{"formula": "3C-silicon carbide", "sg": "F-43m", "case": "Sr_Si defect", "xc": "DD-RSH-CAM", "shortest Sr–C separation, defect charge -1 [Å]": 2.27, "Sr dopant offset from the lattice site at q = -1 [Å]": 0.22, "shortest Sr–C separation, defect charge -2 [Å]": 2.30, "Sr dopant offset from the lattice site at q = -2 [Å]": 0.02}
{"formula": "cubic cobalt aluminide (CoAl)", "sg": "Pm-3m", "case": "F bound to the Co vacancy", "xc": "r²SCAN+rVV10 on rescaled r²SCAN geometries", "remark": "not checked against measurements; run without spin, though r2SCAN would give the crystal moments", "log10 of the vacancy-to-host-atom ratio at which half of the fluorine is trapped at 100 °C": -39.7, "log10 of the vacancy-to-host-atom ratio at which half of the fluorine is trapped at 400 °C": -22.4, "log10 of the vacancy-to-host-atom ratio at which half of the fluorine is trapped at 800 °C": -14.5}
{"formula": "gaseous SiFBrI2", "case": "name: bromofluorodiiodosilane", "xc": "CCSD(T)//ωB97X-D3(BJ)", "remark": "not checked against measurements", "vertical electron affinity (VEA) [eV]": 0.16, "adiabatic EA [eV]": 1.45, "VDE of the anion [eV]": 2.60}
{"formula": "m-hafnium oxide", "case": "Al_Hf–F_O complex, charge +1, spin 1/2, on the O site with 3 Hf at a mean 2.08 Å, about C1 symmetry, nucleus: Hf with 6 O at 2.02 to 2.23 Å and 1 F at 2.21 Å, 2.19 Å from the atom with the most spin", "xc": "r²SCAN on HSE06 geometries", "remark": "a lower, rearranged state exists; the isotropic part lacks core polarization", "isotropic hyperfine coupling constant of ¹⁷⁷Hf [MHz]": -13.1, "axial hyperfine constant b of hafnium-177 with A∥ = a + 2b [MHz]": 0.88}